DFT results

Q: What does GGA-PBEsol give for PbZnF6 [R-3] (+2% uniaxial strain along [1-100])?
A: The min. optical phonon freq. at Γ (imag. as negative) is 101.6 cm^-1.